Simulation summary

With r2SCAN, we obtain for tetragonal Li2 Mo1 O4 in I-42d, No. 122 a shear modulus of elasticity of 23 GPa and an E of 59 GPa. With PET-MAD, anharmonic (SCPH), static frequency at 300 K, on a structure that the potential relaxed and DFT didn't, we obtain for rhombohedral La12 Na1 O24 Sn2 V1 in R3, No. 146 (temperature: 300) a lowest static optical phonon frequency at Γ (SCPH, ML potential, 300 K) of 49 cm^-1.